Calculated properties

ScCo3C (scandium cobalt carbide) (Pm-3m); DFT (r2SCAN); magnetic polarization J: 0.66 T; spin polarization at the Fermi level: 28 %
Tm2RuB6 (thulium ruthenium boride) (Pbam); DFT (r2SCAN); elastic modulus c44: 196 GPa; elastic modulus c55: 200 GPa; elastic modulus c66: 226 GPa
Zr-In compound Zr5In6 (Immm); DFT (r2SCAN); absorptive part of the interband relative permittivity at 0.5 eV: 63; absorptive part of the interband relative permittivity at 0.75 eV: 47; absorptive part of the interband relative permittivity at 1 eV: 38; absorptive part of the interband relative permittivity at 1.25 eV: 33; absorptive part of the interband relative permittivity at 1.5 eV: 27; absorptive part of the interband relative permittivity at 2 eV: 20
Hf-Co-Al compound Hf4Co2Al5 (P2/m); DFT (r2SCAN); first-neighbor distance r(Hf–Co): 2.56 angstrom; first-neighbor distance r(Co–Al): 2.59 angstrom; first-neighbor distance r(Al–Al): 2.68 angstrom
Na3Sc2NpSe6 (sodium scandium neptunium selenide) (C2/m); DFT (r2SCAN); total magnetic moment per atom: 0.00 μB per atom
ScCuAl (Imma); DFT (r2SCAN); number of electrons in occupied 3d states per Sc atom: 1.9; centroid of the occupied Sc 3d PDOS (E_F = 0): -1.68 eV; number of electrons in occupied 3d states per Cu atom: 9.7; centroid of the occupied Cu 3d PDOS (E_F = 0): -3.49 eV; number of electrons in occupied 3p states per Al atom: 2.7; centroid of the occupied Al 3p PDOS (E_F = 0): -3.10 eV
Ca5MnP4 (calcium manganese phosphide) (Cm); DFT (r2SCAN); electron effective mass along b: 0.32 m_0; electron effective mass at 29° from the normal to the ab plane: 1.1 m_0; electron m* at 5° relative to [10−1]: 1.1 m_0
Hf4SiC2Sb (P-6m2); DFT (r2SCAN); calculated band gap including spin-orbit coupling: 0.00 eV
Ti-Ni-Pd compound Ti2Ni9Pd (P4/mmm); DFT (r2SCAN); total magnetic moment per atom: 0.17 μB per atom
Ta4NbW4 (I4/mmm); DFT (r2SCAN); bare plasma frequency ω_pl: 6.43 eV; root mean square (RMS) electron velocity on the Fermi surface: 5.62 ×10⁵ m/s; resistivity–mean free path product (ρλ): 7.45 ×10⁻¹⁶ Ω m²; ħω_p,min: 5.96 eV; ħω_p (max): 7.29 eV; figure of merit ρλ along the optimal transport axis: 5.78 ×10⁻¹⁶ Ω m²
La-Ir-Pt compound La7IrPt4 (Cm); DFT (r2SCAN); resistivity–mean free path product along the worst axis: 35.7 ×10⁻¹⁶ Ω m²
Sc2NiPt3Si4 (P-4m2); DFT (r2SCAN); number of electrons in occupied 3p states per Si atom: 3.0; centroid of the occupied Si 3p PDOS (E_F = 0): -4.38 eV
NaAm5Se8 (I-4); r2SCAN+rVV10; magnetic polarization J: 1.03 T; spin polarization at the Fermi level: 100 %
MgInGaSe4 (magnesium indium gallium selenide) (I-4); r2SCAN + spin-orbit coupling; split-off energy Δ_so: 0.36 eV; valence-band spin splitting Δ_v: 0.00 meV; spin-splitting parameter α of the valence band: 0.06 eV Å; spin splitting Δ_CB: 0.00 meV; linear spin-splitting coefficient of the conduction band: 0.05 eV Å
KHCO2 (Cmcm); r2SCAN shifted to the HSE06 gap; threshold energy for direct absorption of 1 per micrometer: 6.96 eV; calculated onset energy in excess of the band gap E_g: 0.84 eV; threshold energy for direct absorption of 10 per micrometer: 7.41 eV; optical absorption coefficient for vertical transitions at a wavelength of 589 nm: 0.00 per μm; ideal solar cell efficiency for a 0.5 μm thick absorber with direct absorption only: 0.0 %
MnFeGe (manganese iron germanide) (P-3m1); DFT (r2SCAN); formation energy from the elements: -0.06 eV/atom